The Rh_Hf defect in monoclinic hafnium oxide in P2₁/c (net charge -1 e) was studied in r²SCAN, where its average Bader charge of 2 Hf atoms 3.3 Å from the defect center equals 2.65 e, its net Bader charge of one hafnium atom located 3.4 Å from the centre of the defect equals 2.65 e, its net Bader charge of one oxygen atom located 3.4 Å from the centre of the defect equals -1.29 e, its average Bader charge of 2 Hf atoms 3.6 Å from the defect center equals 2.65 e, its net Bader charge of one oxygen atom located 3.6 Å from the centre of the defect equals -1.29 e and its net Bader charge of one hafnium atom located 3.8 Å from the centre of the defect equals 2.64 e.
isolated hafnium atom on a free-standing hexagonal BN monolayer with a single nitrogen vacancy (initial adsorption site, atom arriving from below) was studied in r2SCAN+rVV10, where its Bader charge of Hf equals 0.91 e, its atomic moment of hafnium by Hirshfeld analysis equals 0.64 Bohr magnetons, its N↑ − N↓ equals 1 Bohr magnetons and its r_min(Hf–B) equals 2.26 angstrom.
Within r2SCAN on r2SCAN+rVV10 geometries, a Hf atom (in C6H18HfN3; bonded to 3 N, and to 2 N of the surface) of the adsorbed product of the step N-H* + Hf(NMe2)4 → N-Hf(NMe2)3* + HNMe2 on amorphous Si3N4 with 4.3 NH2 and 4.3 NH per nm² (coverage 0.86 per nm²) (remark: one small patch, and a learned potential made the glass; the surface is metastable, as it has a lower form; the product may have lower forms) is found to have an atoms-in-molecules (AIM) charge on Hf in the ground state of 2.39 e, a Bader charge on Hf in the core-hole state, including the charge of the hole of 2.39 e and an adsorbate Bader electron gain in the core-hole state (overstates charge transfer) of 0.36.
Within r2SCAN on r2SCAN+rVV10 geometries, a Hf atom (bonded to 4 F, and to O of the surface) of intact adsorbed HfF4 on 0.25 ML O(hcp)/Ru(0001)-(2×2) (areal coverage of 0.99 per square nanometer) is found to have an atoms-in-molecules (AIM) charge on Hf in the ground state of 2.67 e, a Bader charge on Hf in the core-hole state, including the charge of the hole of 2.72 e and an adsorbate Bader electron gain in the core-hole state (overstates charge transfer) of 0.70.
A Hf atom (in Cl3H2Hf2O3; bonded to 3 O, and to 2 O of the surface) of the adsorbed product of the step Hf-O-H* + HfCl4 → Hf-O-HfCl3* + HCl (earlier: HfCl4 binds at O-H and loses Cl as HCl, then H2O replaces the grafted group's Cl with OH, releasing HCl (three times)) on α-cristobalite SiO2(101) with 4.9 single silanols per nm² (coverage 0.61 per nm²) was studied in r2SCAN on r2SCAN+rVV10 geometries (remark: the product may have lower forms), where its atoms-in-molecules (AIM) charge on Hf in the ground state equals 2.62 e, its Bader charge on Hf in the core-hole state, including the charge of the hole equals 2.79 e and its adsorbate Bader electron gain in the core-hole state (overstates charge transfer) equals 0.32.
Within r²SCAN, a Hf atom (bonded to 5 O at 2.05 to 2.15 Å and 1 F at 2.17 Å; bonded to the added F; 3.0 Å into the orthorhombic Hf0.5Zr0.5O2 from the electrode's outer plane that the polarization points towards) at F on O's site (2.0 Å into the orthorhombic Hf0.5Zr0.5O2 from the electrode's outer plane that the polarization points towards) in a stack of TiN(111)/orthorhombic Hf₀.₅Zr₀.₅O₂/TiN(111) stack with 5.6 additional O atoms per nm² (remark: one small model of the interface; the oxide has a head-to-head domain wall) is found to have a hafnium net charge from Bader partitioning of the ground-state density of 2.40 e and an increase in electron population on the core-hole atom from states within about 1 eV of the Fermi energy of 0.59.
Within r²SCAN, a nearest-neighbor F_O–Vac_O pair in hafnon (hafnium silicate) (net charge +1 e) is found to have an average Bader charge of 2 Hf atoms 3.1 Å from the defect center of 2.67 e, a net Bader charge of one hafnium atom located 3.2 Å from the centre of the defect of 2.75 e, a net Bader charge of one oxygen atom located 3.2 Å from the centre of the defect of -1.48 e, a net Bader charge of one hafnium atom located 3.3 Å from the centre of the defect of 2.74 e, a net Bader charge of one oxygen atom located 3.3 Å from the centre of the defect of -1.48 e and a net Bader charge of one oxygen atom located 3.6 Å from the centre of the defect of -1.49 e.
A Hf atom (in Cl3Hf; bonded to 3 Cl, and to 2 Si of the surface) of the adsorbed product of the step HfCl4 → HfCl3* + Cl* on bare Si(100), with buckled dimers (p(2×2)) (coverage 0.85 per nm²) was studied in r2SCAN on r2SCAN+rVV10 geometries (remark: the product may have lower forms; less sure, as electrons probably drifted into a level that the hole pulls down), where its Bader charge on Hf in the core-hole state, including the charge of the hole equals 1.86 e and its adsorbate Bader electron gain in the core-hole state (overstates charge transfer) equals 0.75.
one Hf atom on free-standing graphene with a single C vacancy (where it lands) was studied in r2SCAN+rVV10, where its Bader charge of Hf equals 1.73 e, its atomic moment of hafnium by Hirshfeld analysis equals 0.00 Bohr magnetons, its N↑ − N↓ equals 0 Bohr magnetons and its r_min(Hf–C) equals 2.02 angstrom.
Within r²SCAN, interstitial H next to interstitial O in HfZrO4 in Pc (polar orthorhombic phase, Hf and Zr in alternate (001) planes, charge -3, atom: Hf with 8 O at 2.07 to 2.35 Å, 2.1 Å from the defect) is found to have a QTAIM atomic charge of Hf in the ground state of 2.62 e and a defect-induced change in the Bader charge on hafnium of -0.04 e.
A Hf atom (bonded to 6 O at 2.00 to 2.29 Å; 2.5 Å into the monoclinic HfO2(001) from the electrode's outer plane) in a stack of (001)-oriented monoclinic HfO₂ between two (111)-oriented TiN electrodes was studied in r²SCAN (remark: one small model of the interface), where its hafnium net charge from Bader partitioning of the ground-state density equals 2.35 e and its increase in electron population on the core-hole atom from states within about 1 eV of the Fermi energy equals 0.26.
A Hf atom (in Cl3Hf; bonded to 3 Cl, and to 3 N of the surface) of the adsorbed product of the step N-H* + HfCl4 → N-HfCl3* + HCl on (111) surface of TiN with a full NH overlayer where the next nitrogen layer would lie (areal coverage of 1.08 per square nanometer) was studied in r2SCAN on r2SCAN+rVV10 geometries (remark: an idealized termination; the product may have lower forms), where its atoms-in-molecules (AIM) charge on Hf in the ground state equals 2.41 e, its Bader charge on Hf in the core-hole state, including the charge of the hole equals 2.32 e and its adsorbate Bader electron gain in the core-hole state (overstates charge transfer) equals 0.89.